Computed values

| compound | space group | system | method | remark | result |
|---|---|---|---|---|---|
| magnesium aluminum oxide spinel | - | B interstitial, with the pure elements as reservoirs | rev-vdW-DF2 with HSE06 band edges | a lower state may be missing; an unsure finite-size correction; not checked against measurements | formation energy with the Fermi level at midgap 3.78 eV; thermodynamically stable charge state at EF = E_VBM + Eg/2 3 e |
| monoclinic Al7GaN8 | Cm, #8 | Sn-on-Al substitution, an ordered alloy, on the 4b site with 4 N neighbours at a mean 1.89 Å, with the pure elements as reservoirs | rev-vdW-DF2 with HSE06 band edges | not checked against measurements | formation energy with the Fermi level at midgap 4.15 eV; thermodynamically stable charge state at EF = E_VBM + Eg/2 1 e |
| trigonal Te | P3121 | interstitial Mg, with the pure elements as reservoirs | rev-vdW-DF2 with HSE06 band edges | an unsure finite-size correction; a lower state may be missing; not checked against measurements | formation energy with the Fermi level at midgap -0.43 eV; thermodynamically stable charge state at EF = E_VBM + Eg/2 2 e |
| α-quartz SiO2 | P3221 | interstitial P, with the pure elements as reservoirs | rev-vdW-DF2 with HSE06 band edges | a lower state may be missing; not checked against measurements | formation energy with the Fermi level at midgap 4.40 eV; thermodynamically stable charge state at EF = E_VBM + Eg/2 0.00 e |
| 2H-WSe2 | P63/mmc | Cr on W's site, with the pure elements as reservoirs | r²SCAN+rVV10 with HSE06 band edges | a lower state may be missing; not checked against measurements | formation energy with the Fermi level at midgap 0.69 eV; thermodynamically stable charge state at EF = E_VBM + Eg/2 0.00 e |
| zinc-blende CdS | F-43m | C on S's site, with the pure elements as reservoirs | rev-vdW-DF2 with HSE06 band edges | not checked against measurements | formation energy with the Fermi level at midgap 6.32 eV; thermodynamically stable charge state at EF = E_VBM + Eg/2 0.00 e |
| monoclinic tetraboron carbide (B4C) | Cm, #8 | S-on-C substitution, on the 2a site with 6 B neighbours at a mean 1.74 Å, with the pure elements as reservoirs | r²SCAN with HSE06 band edges | not checked against measurements | formation energy with the Fermi level at midgap 4.07 eV; thermodynamically stable charge state at EF = E_VBM + Eg/2 0.00 e |
| molybdenite (molybdenum(IV) sulfide) | P6_3/mmc, #194 | Si-on-S substitution, with the pure elements as reservoirs | r²SCAN+rVV10 with HSE06 band edges | not checked against measurements | formation energy with the Fermi level at midgap 3.21 eV; thermodynamically stable charge state at EF = E_VBM + Eg/2 -1 e |
| α-aluminium oxide | R-3c, #167 | Mn interstitial, with the pure elements as reservoirs | DFT-HSE06 | a lower state may be missing; a hybrid suits this metal reservoir poorly; not checked against measurements | formation energy with the Fermi level at midgap 5.08 eV; thermodynamically stable charge state at EF = E_VBM + Eg/2 2 e; defect formation energy at the valence band maximum (q = +4) -6.78 eV; defect formation energy at the valence band maximum (q = +3) -5.89 eV; defect formation energy at the valence band maximum (q = +2) -3.02 eV; defect formation energy at the valence band maximum (q = +1) 1.80 eV |
| bromellite (beryllia) | - | S-on-O substitution, with the pure elements as reservoirs | r²SCAN with HSE06 band edges | not checked against measurements | formation energy with the Fermi level at midgap 6.64 eV; thermodynamically stable charge state at EF = E_VBM + Eg/2 0.00 e |
| cristobalite-like GeSe2 | I-42d | Fe on Ge's site, with the pure elements as reservoirs | r²SCAN+rVV10 with HSE06 band edges | not checked against measurements | formation energy with the Fermi level at midgap 0.50 eV; thermodynamically stable charge state at EF = E_VBM + Eg/2 -1 e |
| rhombohedral LN | R3c, #161 | Y-on-Nb substitution, with the pure elements as reservoirs | DFT-HSE06 | a hybrid suits this metal reservoir poorly; not checked against measurements | formation energy with the Fermi level at midgap 0.94 eV; thermodynamically stable charge state at EF = E_VBM + Eg/2 -2 e; defect formation energy at the valence band maximum (q = +4) -2.13 eV; defect formation energy at the valence band maximum (q = +2) 0.33 eV; defect formation energy at the valence band maximum (q = -2) 6.17 eV |